* orthorhombic yttrium fluoride, diffusion of interstitial H, q=-1: HSE06 barrier to long-range migration in three dimensions 0.46 eV
* KNdS2 in R-3m, interstitial K, in the growth that favours it most: r2SCAN+rVV10 with HSE06 band edges formation energy (charge +1, Fermi level at VBM) -1.10 eV, formation energy (charge 0, Fermi level at VBM) 1.97 eV
* SrSb2F12 in P-1, #2, self-localized electron: r2SCAN+rVV10 trapping energy E_trap 1.32 eV, energy level below the conduction band minimum 3.46 eV, structural distortion energy ΔE_dist 2.14 eV, hopping activation energy Ea 0.75 eV
* Bi2Se2S in Pnma, #62, antisite S on the Bi sublattice, Wyckoff position 4c at (0.01, 0.25, 0.17): r2SCAN+rVV10 with HSE06 band edges ZPL energy for hole capture by the 0 charge state 1.00 eV, lattice relaxation energy for hole capture by the 0 charge state 0.73 eV